Calculated properties

At the r2SCAN level, Al-doped 4H-SiC (N_Al = 10^20.15 cm⁻³, T_growth = 2200 °C, anion share = 0.8) shows a decimal logarithm of the hole number density per cubic centimetre of 19.66, a solid solubility as log10(atoms/cm³) of 20.62 and a supersaturation (μ − μ_sat) of -0.506 eV.

According to r²SCAN, TlCu₅Se₃ (#11) has a ρ_calc of 7.31 g/cm3 and a cohesive energy of 3.45 eV/atom.